Q: What does DD-RSH-CAM give for Pb on Ba's site in rhombohedral BaTiO3 (R3m)?
A: The nearest-neighbour Pb–O distance, charge state +2 is 2.14 Å, the Pb dopant offset from the lattice site at q = +2 is 0.76 Å, the nearest-neighbour Pb–O distance, charge state 0 is 2.49 Å and the Pb dopant offset from the lattice site at q = 0 is 0.27 Å.